DFT results

4H-silicon carbide (P6$_{3}$mc), substitutional Zn on the Si site (Zn$_\text{Si}$), 4H polytype, charge +1, spin 3/2, on the hexagonal site of Si, about C3v symmetry, nucleus: C with 4 Si at 1.88 to 1.89 Å, 2.95 Å from the atom with the most spin, mean of 6 alike
functional: HSE
principal ¹³C hyperfine coupling constant of smallest magnitude: 0.68 MHz
¹³C hyperfine tensor eigenvalue with the second-largest absolute value: 0.88 MHz
largest-magnitude principal value of the ¹³C hyperfine tensor: 7.47 MHz
core-polarization correction to the ¹³C Fermi-contact hyperfine coupling: -2.60 MHz